Calculated properties

diamond cubic silicon (Fd-3m), Au on a lattice site neighboring an O interstitial, most stable geometry for each charge state by DD-r²SCAN -> transition level above valence band (0/-1) 0.72 eV, pressure coefficient of the transition level's height above the valence band (0/-1) -3 meV/GPa, pressure coefficient of the transition level's depth below the conduction band (0/-1) -14 meV/GPa
YAl₃N₄ (Cm), substitutional Er impurity at the Y site, atomically ordered alloy by DD-RSH-CAM (remark: 4f levels left out) -> transition level above valence band (+1/0) 1.13 eV, transition level below conduction band (+1/0) 3.13 eV
PZT 50/50 (R3m), substitutional Pd impurity at the Pb site, Wyckoff 3a site, 9-fold coordinated by O, mean neighbour distance 2.77 Å by r²SCAN with HSE06 band edges + a polaron self-interaction correction (remark: a lower state may be missing; less sure for a partly filled d or f shell; the host's gap is unsure) -> transition level above valence band (+1/0) 0.79 eV, transition level below conduction band (+1/0) 3.09 eV
rocksalt lead selenide, substitutional Ga impurity at the Pb site by DD-RSH-CAM (remark: spin-orbit coupling matters here, and is left out; this method missed its lab check) -> transition level above valence band (+1/-1) 0.36 eV, transition level below conduction band (+1/-1) 0.18 eV
2H-molybdenum diselenide, substitutional Bi impurity at the Se site by HSE06 hybrid DFT (remark: spin-orbit coupling matters here, and is left out; not checked against measurements) -> transition level above valence band (0/-1) 0.22 eV, transition level below conduction band (0/-1) 1.19 eV
rhombohedral yttrium oxyfluoride (R-3m), substitutional Be impurity at the Y site by HSE06 hybrid DFT (remark: a charge may not be stable; the carriers may be the host's own; the host's gap may be too narrow; not checked against measurements) -> transition level above valence band (+3/+2) 1.11 eV, transition level below conduction band (+3/+2) 5.53 eV, transition level above valence band (+2/+1) 1.14 eV, transition level below conduction band (+2/+1) 5.50 eV
tausonite (strontium titanate), substitutional Re impurity at the Ti site by G₀W₀@r²SCAN + r²SCAN relaxation energies (remark: spin-orbit coupling matters here, and is left out; less sure for a partly filled d or f shell; a charge may not be stable; the host's gap is unsure; not converged with the cell's size; not checked against measurements) -> transition level above valence band (+3/+2) 2.00 eV
interstitial Co in amorphous ZrSiO₄, average of the lowest-energy sites of the cells by DD-PBE0 on r²SCAN geometries (remark: not checked against measurements; a learned potential made the glass; an electronic state is unsure; this method may prefer other sites; charge or spin leaves the guest in some cells) -> transition level above valence band (0/-1) 5.81 eV